cubic PbTiO$_{3}$(100)/BaSnO$_{3}$(110) interface, coincidence cell 2 by r2SCAN+rVV10 with HSE06 band edges -> valence offset (film less substrate) 0.682 eV, conduction offset (film less substrate) 0.805 eV